Simulation summary

When monoclinic Ag2CO3 in No. 12 (using the Na2CO3 cell parameters) is calculated with GGA-PBEsol (remark: without LO-TO splitting), the highest zone-center phonon frequency is 1398 cm-1.

When a sheet of CuBr (using the CuI cell parameters) is calculated with PET-OMat-S (machine-learned potential) (remark: without LO-TO splitting), the highest zone-center phonon frequency is 168 cm-1.